Calculated properties

[Zr(O$_2$)$_2$(H$_2$O)$_4$] dissolved in water, distorted dodecahedral, singlet, ligand bound by 4 O; ligand, in any protonation state: peroxide; ωB97M-V/SMD//B3LYP-D4 with no outer waters; Zr partial atomic charge (IAO): 1.63 e; mean IAO group charge of a coordinated O$_2$ unit: -1.16 e; ⟨q$_{IAO}$⟩ of the H₂O ligands: 0.17 e; IAO charge on the most positive H: 0.438 e